Calculated properties

According to GW (G₀W₀@r2SCAN), AgNaIn2S4 (I-42m) has a calculated minimum direct band gap of 2.194 eV.

At the GGA-PBEsol level, In2Ga3Al3P8 (P3m1) shows a calculated minimum direct band gap of 1.009 eV.

According to GGA-PBEsol, Ti2CoN2 (I4/mmm) (in the unit cell of Hf2CoN2) has an average DOS within approximately ±0.2 eV of the Fermi level of 0.462 states/eV per atom and a spin polarization around the Fermi energy of 16.64 %.

According to HSEsol, AuCu3-type UAl3 (uniaxially strained by +2.25% along [001]) (remark: not the ground state) has a calculated electronic band gap of 0.00 eV. In experiments on unstrained UAl3 (Pm-3m), the band gap is 0 eV (a metal, no gap).

According to PET-OMat-S (machine-learned potential), RbMg3CdP3 (Pmm2) has an average volume per atom of 24.9 Å^3/atom.

According to MS1, Zn2Ga2N2SO (Pm) has a conduction-band effective mass of 0.14 m_0.

According to HSE, CaLa3Pd2Si2 (P1) has a calculated electronic band gap of 0.00 eV.

At the vdW-DF-cx level, TeAsI (Pm) (67% unlike-species pairs, Pm ordering) (remark: doubtful: it includes the strain energy of another functional's geometry) shows a ΔE relative to the P21/m configuration of 148.8 meV atom⁻¹.

According to SevenNet-0 (machine-learned potential), Ti3PtO (Pm-3m) has an arithmetic mean of the Voigt and Reuss shear moduli of 29.33 GPa, an aggregate Young's modulus Y (VRH) of 83.30 GPa, a C11 of 191.7 GPa, a C12 of 164.9 GPa, a C44 of 49.19 GPa and a Voigt-Reuss-Hill Poisson ratio ν_VRH of 0.420.

At the r²SCAN level, UPtIn (P-62m) (+3% biaxial strain in the (10-10) plane) shows a net spin moment of 0.85 Bohr magnetons per atom. In experiments on unstrained UPtIn (Fe2P type, P-62m), the saturation moment per atom is 0.0833 μB (polycrystal, 4.2 K, spontaneous moment).

According to GGA-PBEsol, Fe6Al5Ga3 (Pm) has a net spin moment of 0.55 Bohr magnetons per atom.

At the r²SCAN level, Mg2CuAlS4 (I-42m) (on the lattice of Mg2CuAlSe4) shows a mean nearest-neighbour distance of 2.419 Å and an avg. NN distance at the S site (4 neighbors) of 2.496 Å.